Within r2SCAN, VCo2Ni8 [C2/m, monoclinic] (remark: metallic, and in good metals electrons carry most of the heat) is found to have a B/G of 2.20, a longitudinal sound velocity of 6.27 km s⁻¹, a transverse sound velocity of 3.34 km s⁻¹, an average sound velocity of 3.73 km s⁻¹, a ΘD of 504 K and a minimum phonon thermal conductivity of 1.5 W/(m·K).